First-principles data

Crystal; Case; Theory; Remark; Number of s electrons gained within the atom's sphere on introducing the defect
amorphous InGaZnO₄; "Ga atom (with a share of the trapped electrons; neighbours O at 1.94, 2.00, 2.01 and 2.25 Å; nearest metal Ga at 3.10 Å; 1.8 Å from the defect) at an O vacancy (charge 0; the missing O was bonded to 1 In, 1 Ga and 1 Zn; nearest metals Ga at 1.8 Å, In at 2.1 Å, Zn at 2.4 Å, Ga at 2.8 Å and Ga at 3.2 Å)"; DFT (r2SCAN); "a learned potential made the glass; it may ionize in a larger cell"; 0.14